Simulation summary

Calculations on the (1 1 1) cubic strontium difluoride surface (10.0 Å film) with PBE0@PBE yield an EA of 0.72 eV. With PBE0@PBE, we obtain for the (1 0 0) tetragonal BiSi2NbO8 surface [I-4m2] (10.3 Å film) an EA of 3.71 eV. Calculations on neutral antisite selenium on the tungsten sublattice in trigonal ordered W0.5Mo0.5S0.5Se1.5 [P3m1] (under -2% of biaxial strain in the (0001) plane, 24-atom cell) with PBEsol0 yield a calculated largest Eg near the Fermi energy of 0.520 eV and a calculated E_gap (HOMO-LUMO) of 0.000 eV. With HSE06@PBE, we obtain for the (0 1 0) monoclinic ordered Ge0.5Si0.5O2 surface [P2_1/c] (8.6 Å film) a calculated minimum direct energy gap of 4.892 eV.